Simulation summary

We ran r2SCAN on an In atom (bonded to 6 O; 3.90 Å from the defect) at an O vacancy holding two H (charge 0; as two H on metals; the missing O was bonded to 1 Ga and 3 Zn; nearest metals Zn at 1.7 Å, Zn at 1.9 Å, Zn at 2.5 Å, Ga at 3.1 Å and In at 3.4 Å) in amorphous InGaZnO4 (a-InGaZnO4) (remark: not checked against measurements; a learned potential made the glass; with the core hole its sign may differ) and found that its initial-state In 1s core-level shift (CLS) from the mean In binding energy in the defect-free film is -0.24 eV and its change in the atom's initial-state In 1s binding energy on introducing the defect is -0.18 eV.